Computed values

formula	space group	case	theory	result
zinc-blende MgSe	F-43m	(211) surface	r²SCAN+rVV10	surface energy per unit area 0.80 J/m2
thallium zinc telluride (Tl2Zn3Te4)	Ibam	(001) surface	r²SCAN+rVV10	ionization potential 4.26 eV
Ge3SiTe6	R3	temperature: 300	Boltzmann equation in r²SCAN+rVV10	κ_l,avg (300 K, phonon BTE, r2SCAN) 0.59 W/(m K); lattice thermal conductivity along the least conductive direction at 300 K (BTE, r2SCAN) 0.35 W/(m K); lattice thermal conductivity anisotropy ratio κ_max/κ_min at 300 K (BTE, r2SCAN) 2.01; average phonon broadening relative to mode frequency at 300 K from the BTE with the r2SCAN functional 2.80 %; fraction of the phonon thermal conductivity carried by interband tunneling at 300 K (r2SCAN BTE) 15.35 %
Pd-Ag-Hg compound Pd2AgHg	P4/mmm	-	r2SCAN meta-GGA	formation energy per atom -0.16 eV atom⁻¹
strontium gold bismuth antimonide (Sr10Au5Bi2Sb3)	I4/mmm	-	r²SCAN+rVV10	V/N 30.4 Å3/atom
Rb2UWSb2O12	C2/m	-	HSE06 hybrid DFT	calculated E_g 3.52 eV
CuAlGeSiN4	Pc	-	r2SCAN meta-GGA	theoretical density 4.94 g cm⁻³; E_hull (compound itself excluded from the hull) 66 meV/atom; energy of cohesion 5.16 eV atom⁻¹
calcium cobalt tin antimonide (CaCo4Sn2Sb10)	P1	temperature: 300	Boltzmann equation in r²SCAN+rVV10	κ_l,avg (300 K, phonon BTE, r2SCAN) 3.93 W/(m K); lattice thermal conductivity along the least conductive direction at 300 K (BTE, r2SCAN) 3.87 W/(m K); lattice thermal conductivity anisotropy ratio κ_max/κ_min at 300 K (BTE, r2SCAN) 1.04; average phonon broadening relative to mode frequency at 300 K from the BTE with the r2SCAN functional 0.93 %; fraction of the phonon thermal conductivity carried by interband tunneling at 300 K (r2SCAN BTE) 5.41 %